Simulation summary

Task: estimate the r2SCAN+rVV10 result for RbNa2PO4 (I-42m).
Answer: calculated VBM–CBM gap 4.9 eV